With r2SCAN+rVV10, we obtain for a slab of hexagonal wurtzite Zn₀.₆₇Mg₀.₃₃O(0001) in contact on both sides with the (0001) surface of short-circuited rhenium electrodes (8 cation layers thick, ordered alloy with zigzag minority-cation chains, hcp Re strained to match the film, single domain) (remark: not checked against measurements; an interface reacted; a band edge is near the Fermi level in r2SCAN+rVV10, so carriers may spill into the film) a zero-field OOP polarization of the mid-film geometry (layered-hexagonal ref.) of 84.7 μC/cm² and a mid-film electric displacement of 86.5 μC/cm². Calculations on a shorted capacitor of polar (Pca21) HfO2 (111) between Ru(0001) electrodes (6 cation planes thick, hcp Ru strained to fit the film, abrupt single-domain model, polarization counted from cubic fluorite, with 1/2 O removed and 1/2 F added for each outermost cation at its top interface, polarized away from the top interface) with r2SCAN+rVV10 (remark: not checked against measurements) yield a zero-field surface-normal polarization of the local structure at mid-thickness (cubic fluorite taken as P = 0) of 36.2 μC/cm², a mid-film electric displacement of 37.6 μC/cm², a perpendicular strain ε⊥ at the centre of the film, measured from bulk with the same in-plane lattice of 0.0 % and a mean out-of-plane polar shift between the cation and anion sublattices in the bulk of 0.17 Å.